At the Meep, on r2SCAN with the gap of HSE06 level, orthorhombic BaCu3O4 [No. 65] shows a wire-grid extinction ratio (ER) at λ = 193 nm of 16.2 dB and a wire-grid transmission for the passed polarisation at 193 nm of 41 %.